Simulation summary

Calculations on F_C in CrHfCN in P4/mmm (1/8 substitution) with DFT (PBEsol) yield a density of states N(E) averaged over approximately E_F ± 0.4 eV of 0.350 states/eV per atom and a net spin magnetisation per cell of 0.003 μ_B.